amorphous InGaZnO4 (cooled at 3 K/ps), O atom (bonded to 1 In, 1 Ga and 1 Zn; 3.40 Å from the defect) at an O vacancy holding one H (charge +1; as H on metal; the missing O was bonded to 1 Ga and 2 Zn; nearest metals Ga at 1.5 Å, Zn at 2.0 Å, Zn at 2.6 Å, Ga at 2.9 Å and Ga at 2.9 Å) | r2SCAN (remark: not checked against measurements; a learned potential made the glass; includes a lasting rearrangement of the glass; without the cell's charged background, about 0.2 eV higher per unit of positive charge; with the core hole its sign may differ) | initial-state O 1s binding-energy shift (relative to its element's mean in the defect-free film): -0.57 eV | initial-state O 1s binding-energy shift (relative to the same atom without the defect): -0.14 eV